Co substituting for Cd (Co_Cd) in cadmoselite (CdSe) was studied in r2SCAN+rVV10, where its nearest-neighbor Co-Se distance (charge state 0) equals 2.43 Å and its magnitude of the Co displacement from its lattice site for defect charge 0 equals 0.02 Å.
Within DD-RSH-CAM, interstitial Co in zinc-blende ZnSe (F-43m) is found to have a nearest-neighbor Co-Se distance (charge state +2) of 2.46 Å and a nearest-neighbor Co-Zn distance (charge state +1) of 2.61 Å.
Within HSE06, Co substituting for Ge (Co_Ge) in orthorhombic GeSe (remark: this charge state isn't settled) is found to have a nearest-neighbor Co-Se distance (charge state 0) of 2.45 Å and a magnitude of the Co displacement from its lattice site for defect charge 0 of 0.67 Å.